DFT results

We ran HLE17 on carbon-site phosphorus (P_C) in BaCF in No. 12 (1 in 8) and found that its net magnetic moment of the simulation cell (spin only) is 1 μB and its largest single-site spin moment (m_max) is 0.311 μB.

We ran DFT-PBEsol on sulfur-site bromine (Br_S) (3-fold site) in TlCuHfS3 in No. 63 (1 in 18) (remark: doubtful) and found that its net magnetic moment of the simulation cell (spin only) is 0.110 μB and its largest single-site spin moment (m_max) is 0.020 μB.